First-principles data

orthorhombic AuSn₄(001) on top of trigonal Pr₂O₃(0001) | r2SCAN+rVV10 | shortest nearest-neighbor distance across the interface 2.13 angstrom | interface dipole potential step ΔV 0.443 eV
MgBr2 on Mo0.25W0.75Se2 | HSE06 with r2SCAN's spin-orbit shift | theoretical band gap of Mo₀.₂₅W₀.₇₅Se₂ 1.74 eV | theoretical band gap of MgBr₂ 5.90 eV